{"formula": "Ga vacancy with added 3 H near the interface of amorphous SiO2 on amorphous InGaZnO4 (model 2)", "case": "at a depth of 2.4 Å in amorphous InGaZnO4 from interface 1", "xc": "r²SCAN", "remark": "one site in one model; shallow levels aren't counted; includes a wider rearrangement of the stack", "stable charge with the Fermi level at the VBM of amorphous InGaZnO4 [e]": 4, "stable charge with the Fermi level at the CBM of amorphous InGaZnO4 [e]": 0.00}
{"formula": "substitutional nitrogen (N_O) with additional fluorine near the a-Al2O3/a-InGaZnO4 heterointerface", "case": "at a depth of 2.5 Å in amorphous InGaZnO4 from interface 1", "xc": "TASK", "remark": "one site in one model; shallow levels aren't counted; includes a wider rearrangement of the stack", "stable charge with the Fermi level at the VBM of amorphous InGaZnO4 [e]": 2, "stable charge with the Fermi level at the CBM of amorphous InGaZnO4 [e]": -2}
{"formula": "O-vacancy defect near the interface of an amorphous HfO2 film on amorphous InGaZnO4", "case": "distance to interface 1 = 6.4 Å, in a-InGaZnO4, nearest neighbors 1 × Ga, 2 × In, 1 × Zn", "xc": "TASK", "remark": "one site in one model; shallow levels aren't counted; the defect moves or rebonds away from this site; a lower structure may be missing", "stable charge with the Fermi level at the VBM of amorphous InGaZnO4 [e]": 2, "stable charge with the Fermi level at the CBM of amorphous InGaZnO4 [e]": 0.00}